Calculated properties

Formula  Symmetry  Case  Method  Remark  Result  expt.
MoTiZr₂Si₈  P2  -  DFT-PBE  -  volume 15.2 Å³ per atom  -
BiBaNa (101̄0) surface  P6̄2m  7.4 Å thick film  DFT-PBEsol  -  electron affinity 2.59 eV  -
Cu3Au-type Pt₃Ti (111) surface  -  6.8 Å thick film  DFT (LDA)  doubtful: it includes the strain energy of another functional's geometry  surface energy 2.28 J/m²  -
Nb₂CAs MAX phase  -  neutral hydrogen interstitial (Hᵢ), 32-atom host supercell, chemical potentials taken from the elemental phases  MACE-MPA-0 (machine-learned potential)  -  formation energy 0.55 eV  -
Al₅GaN₆  P31m  silicon atom occupying a nitrogen lattice site (Si_{N}) (site 2 of 3), 1/18 substitution  DFT-PBEsol  -  net spin moment of the cell 0.999 μB; largest spin moment on one atom 0.210 μB  -
HfSSe  P3m1  two-dimensional (2D) nanosheet, 3 monolayers  DFT-HSE06  doubtful  ionization energy 6.22 eV  -
ZrHfS₄  P3̄m1  -  HSE06@PBE  -  calculated widest gap near the Fermi level 1.870 eV; calculated gap between filled and empty levels 1.870 eV  -
AgNO₂ (silver nitrite)  Imm2  two-dimensional (2D) nanosheet, 2 monolayers  rVV10  -  calculated smallest direct gap 1.644 eV  -
TiHf₂C₃  Cmmm  -  PET-MAD-S 1.6 (machine-learned potential)  -  formation energy -1.06 eV per atom  -
Mn₂CsP₂  I4/mmm  barium atom occupying a cesium lattice site (Ba_{Cs}), 1/5 substitution  DFT-PBEsol  -  lattice constant a 3.736 Å; lattice constant c 14.04 Å; mean distance from the doped site to its 20 nearest neighbours 3.733 Å; change in volume per atom -3.761 %  -
TiSiC₂  R3m  (0001) biaxial strain ε_∥ = -1%, ordered-cell indexing  DFT-PBEsol  -  lattice constant a 3.138 Å; lattice constant c 16.07 Å  -
GaInAlAs₃  Cc  -  PET-OMat-S (machine-learned potential)  -  shear modulus (Hill average) 32.65 GPa; Young's modulus (Hill average) 82.42 GPa; highest zone-centre vibration of the computed cell 336.7 cm⁻¹; energy of mixing from In2GaAs3 and Al2GaAs3 in the Imm2 structure 3.064 meV/atom; Poisson's ratio (Hill average) 0.262; Vickers hardness (empirical estimate) 4.930 GPa  -
Zn₂MgO₃  P3m1  copper atom occupying a magnesium lattice site (Cu_{Mg}) (site 1 of 2), 1/6 substitution  DFT-PBE  -  lattice constant a 3.292 Å; lattice constant c 15.70 Å; mean distance from the doped site to its 4 nearest neighbours 2.006 Å; change in volume per atom -0.042 %  -
AlGaSb₂ (112̄0) surface  P3m1  8.8 Å thick film  DFT-PBE  -  mean distance to the nearest neighbour 2.668 Å; distance between the film's outermost nuclei 7.128 Å; shortest distance between two atoms 2.649 Å  -
CdZnSe2  P3m1  (11-20) surface, 4.1 Å film  DFT (LDA)  -  surface energy 0.36 J/m²  -
Al₆ThLu  P6̄m2  -  DFT-r2SCAN  -  volume 20.0 Å³ per atom  -
Al₂In₃PAs₄  Cm  zinc atom occupying an aluminum lattice site (Zn_{Al}) (site 2 of 2), 1/6 substitution  DFT-PBEsol  -  lattice constant a 7.199 Å; lattice constant b 4.161 Å; lattice constant c 17.10 Å; mean distance from the doped site to its 4 nearest neighbours 2.475 Å; change in volume per atom -0.397 %  -
Ga8TeSe3S4  -  sheet  DFT (LDA)  doubtful: the cell and its end members may not have kept one structure  energy of mixing from Ga2SeS and Ga2TeS as such sheets -0.551 meV/atom  -
ZnPt₃SO₅  Pm  -  SevenNet-0 (machine-learned potential)  -  highest zone-centre vibration of the computed cell 738.0 cm⁻¹; energy of mixing from Pt3ZnO6 and Pt3ZnS6 in the Cmmm structure 97.95 meV/atom  -
B₂CS  -  two-dimensional (2D) nanosheet  DFT (LDA)  -  calculated band gap 1.29 eV  -
RuCoNiGe6  P3m1  (11-20) surface, 4.1 Å film  PET-MAD-S 1.6 (machine-learned potential)  -  surface energy 1.06 J/m²  -
GeSiN₂O  Cm  neutral germanium monovacancy (V_{Ge}), calculated in a cell of 30 atoms  DFT-PBEsol  -  mean outward shift of the defect site's first shell of neighbours -0.098 Å; largest shift of a host atom 0.508 Å  -
SrPbHf2O6  I-42m  (100) surface, 8.6 Å film  WC  -  electron affinity 2.65 eV  -
Al₃NiRu (100) surface  I4mm  6.1 Å thick film  DFT-PBE  doubtful: it includes the strain energy of another functional's geometry  surface energy 2.24 J/m²  -
SiGe  Imm2  Sb substituting for Ge, 1 in 16  DFT-PBE  -  calculated gap between filled and empty levels 0.000 eV  -
Si₂CGe  P3m1  -  DFT-PBEsol  -  density of states within about 0.2 eV of the Fermi level 0.249 states/eV per atom  -
SiC (silicon carbide)  R3̄m  (112̄0)-oriented surface, 10.8 Å thick film  DFT-r2SCAN  -  surface energy 2.75 J/m²  SiC (hexagonal, P63mc): mean surface energy = 3 J/m²
BaNbSbO6  P312  -  DFT-r2SCAN  -  bulk modulus 92 GPa  -
SnGeSeTe  Pmc2₁  two-dimensional (2D) nanosheet, 3 monolayers  HSE06@PBE  -  calculated smallest direct gap 1.225 eV  -
AlLu₂Y₃O₉  P31m  -  DFT-PBEsol  doubtful: the cell and its end members may not have kept one structure  energy of mixing from YLuO3 and YAlO3 in the P3m1 structure -59.41 meV/atom  -
thallium indium disulfide-III  -  -  PBE0@PBE  -  calculated band gap 1.37 eV  TlInS2 (C2/c): band gap = 2.2 eV (indirect)
AlHf  P4/mmm  niobium atom occupying a hafnium lattice site (Nb_{Hf}), 6.25% Nb substitution  DFT-r2SCAN  -  density of states within about 0.4 eV of the Fermi level 0.627 states/eV per atom  -